| Crystal | Symmetry | System | Method | Near-Fermi-level density of states (DOS, window half-width ≈ 0.4 eV) [states/eV per atom] |
|---|---|---|---|---|
| Sr2Pt4AlGe3 | P-4m2 | neutral Ge vacancy (5-fold site), 30-atom cell | DFT-HSE06 | 0.391 |
| hexagonal Hf3Ta2Ge3 | P6_3/mcm, hexagonal | arsenic incorporated on the germanium sublattice, 1-in-12 replacement | DFT-PBEsol | 0.576 |
| rhombohedral Hf7C3 | R-3m, rhombohedral | yttrium incorporated on the hafnium sublattice (site 4 of 4), 1-in-28 replacement | DFT-r2SCAN | 0.539 |
| monoclinic PtPdNi2Ge4 | Pm, monoclinic | - | SCAN+rVV10 | 0.297 |